Simulation summary

| Formula | Symmetry | System | Functional | Remark | Result | measured |
|---|---|---|---|---|---|---|
| monoclinic PtNi₃ | C2/m | +0.5% [001] uniaxial strain | GGA-PBE | - | density of electronic states g(E) within roughly 0.2 eV on either side of the Fermi level 1.574 states/eV per atom; spin polarization ratio near the Fermi energy -72.88 %; highest spin moment of any atom 0.741 Bohr magnetons; elastic strain energy 0.230 meV per atom; stress along the uniaxial loading direction (positive for tension) 1.195 GPa | - |
| tetragonal LiBe₂PbGe | P4/nmm | - | GGA-PBE | doubtful | density of electronic states g(E) within roughly 0.2 eV on either side of the Fermi level 0.187 states/eV per atom | - |
| cubic Si₃Ge₅ | P4̄3m | (001)-plane biaxial strain: -1% | GFN1-xTB (tight binding) | - | elastic strain energy 1.614 meV per atom; average in-plane normal stress (+ tensile, − compressive) -1.137 GPa | - |
| sarcopside-type Ni₃P₂O₈ | P2₁/c | under 6 GPa pressure | GGA-PBEsol | doubtful | conduction-band effective mass 2.87 m_0 | - |
| wurtzite AlN | P6₃mc | under 12 GPa pressure | GW (G0W0 from PBEsol) | - | calculated bandgap energy 6.1 eV | AlN (adamantine, P63mc) at ambient pressure: band gap = 6.2 eV (300 K) |
| NbSi4C5 | I-4m2 | +1% uniaxial strain along [001] | SevenNet-0 (machine-learned potential) | - | volume 11 Å³ per atom | - |
| rhombohedral MgCa₂Zn₂O₅ | R3m | - | MACE-MPA-0 (machine-learned potential) | - | single-crystal elastic constant C44 8.13 GPa | - |
| Sn5ZnO6 | Pmm2 | - | PBE+D3(BJ) | - | length of lattice vector a 3.826 Å; lattice parameter b 11.61 Å; lattice parameter c 4.712 Å; crystallographic density D_x 5.987 g/cm^3; average nearest-neighbor distance 2.159 Å | - |
| cubic Hf₄Ni₇Ge₆ | Im3̄m | - | GGA-PBEsol | - | density of electronic states g(E) within roughly 0.4 eV on either side of the Fermi level 0.737 states/eV per atom | - |
| orthorhombic CdZn₂O₃ | Imm2 | (001)-plane biaxial strain: -0.75% | HSE06@PBE | - | calculated minimum direct band gap 1.734 eV | - |
| orthorhombic GeSc₂SeTe₃ | Imm2 | -3% [010] uniaxial strain | DFT-LDA | doubtful: the gap is so narrow that the bands may be crossed or inverted | calculated bandgap energy 0.0 eV | - |
| CdMgSe2 | Cm | on the lattice of CdMnSe2 | HSE | - | calculated bandgap energy 2.5 eV | - |
| CaTiCd4Sb4 | P2/m | -1.2% uniaxial strain along [010] | PET-OMat-S (machine-learned potential) | - | elastic strain energy 0.310 meV per atom; stress along the uniaxial loading direction (positive for tension) -0.261 GPa | - |
| monoclinic Mg₂GeSiO₆ | Cc | applied [100]–[010] shear of +4.5% | rigid-ion Morse (force field) | - | shear stress 1.175 GPa | - |
| GaAlSb2 | F-43m | - | PET-OMAD-S (machine-learned potential) | - | volume 29 Å³ per atom | - |
| rhombohedral PbSiPAs | R3m | - | DFT-LDA | - | volume 22 Å³ per atom | - |
| hexagonal W₃MoTe₈ | P6̄m2 | (0001)-plane biaxial strain: -1.5% | DFT-LDA | - | conduction-band effective mass 0.42 m_0 | - |
| monoclinic HfTi₃O₈ | Cm | (001)-plane biaxial strain: +1.2% | GGA-PBEsol | - | harmonic average of the effective mass of holes over crystal directions 1.353 m_0; elastic strain energy 3.210 meV per atom; average in-plane normal stress (+ tensile, − compressive) 3.379 GPa | - |
| orthorhombic CsRbFe₄As₄ | Cmmm | - | GGA-PBE | - | distance from cesium to the furthest atom in its first coordination sphere 3.755 Å | - |
| Ga2AlN3 | P3m1 | - | PET-OMat-S+D3(BJ) (machine-learned potential) | - | volume 11 Å³ per atom | - |
| SnSiO4 | I-4 | - | GGA-PBE | - | length of lattice vector a 5.324 Å; lattice parameter c 7.840 Å; crystallographic density D_x 3.150 g/cm^3; average nearest-neighbor distance 1.694 Å | - |
| monoclinic SiGe | Pm | - | r²SCAN | - | calculated bandgap energy 0.5 eV | Si0.5Ge0.5 (alloy, amorphous): optical gap = 1.43 eV (film, hydrogenated a-Si,Ge:H, about 50 at.% Ge, magnetron sputtered, Tauc plot) |
| trigonal In₂CS | P3m1 | - | PBE+D3(BJ) | doubtful | Voigt–Reuss–Hill shear modulus 29.18 GPa; E_VRH 76.97 GPa; single-crystal elastic constant C11 129.9 GPa; single-crystal elastic constant C12 58.14 GPa; single-crystal elastic constant C13 31.55 GPa; single-crystal elastic constant C33 136.4 GPa | - |
| tetragonal ZrSiO₄ | I4₁/amd | -0.75% [001] uniaxial strain | WC | doubtful | conduction-band effective mass 2.77 m_0 | - |
| Bi4AsO4I | C2/m | - | GGA-PBEsol | - | volume 20 Å³ per atom | - |
| monoclinic HfSi₅N₈ | Pm | with the lattice vectors of GeSi₅N₈ | PBE0@PBE | - | calculated minimum direct band gap 5.372 eV | - |
| orthorhombic Cr₂Cl₃I₃ | Amm2 | - | HSE03 | - | highest spin moment of any atom 3.153 Bohr magnetons | - |
| orthorhombic NbMo | Cmm2 | - | GGA-PBEsol | - | formation energy from the elements -0.1 eV atom⁻¹ | - |
| trigonal Nb₄S₅Se₃ | P3m1 | (0001)-plane biaxial strain: +2% | r2SCAN+D3(BJ) | - | volume 21 Å³ per atom | - |
| kesterite Ag₂ZnSiSe₄ | - | - | optB88-vdW | - | volume 25 Å³ per atom | - |
| ZnSiN2 | P3m1 | - | DFT-LDA | - | calculated bandgap energy 1.1 eV | - |
| rutile (TiO₂) | - | (001)-plane biaxial strain: +0.75% | GGA-PBE | - | lowest optical-branch frequency at the BZ center (negative for an imaginary mode) -118.0 cm⁻¹ | - |